Computed values

We ran r²SCAN on HSE06 geometries on Li on Al's site next to Li on Al's site in wurtzite AlN (P63mc) (charge -1, spin 1/2, about C1 symmetry, nucleus: Al with 4 N at 1.85 to 1.95 Å, 1.95 Å from the atom with the most spin) (remark: the ground state is unsure; the isotropic part lacks core polarization) and found that its isotropic ²⁷Al HFCC is -10.6 MHz and its ²⁷Al dipolar hyperfine coupling b (A_∥ = a_iso + 2b) is 1.78 MHz. We ran DD-PBE0 on HSE06 geometries on aluminum-site germanium complexed with aluminum-site germanium (Ge(Al)–Ge(Al)) in alpha-aluminum(III) oxide (R-3c) (charge +1, spin 1/2, about C3 symmetry, nucleus: Al with 6 O at 1.83 to 2.00 Å, 3.4 Å from the atom with the most spin, mean of 3 alike) (remark: this charge is never the stable one; the isotropic part lacks core polarization) and found that its isotropic ²⁷Al HFCC is 4.09 MHz and its ²⁷Al dipolar hyperfine coupling b (A_∥ = a_iso + 2b) is 0.79 MHz.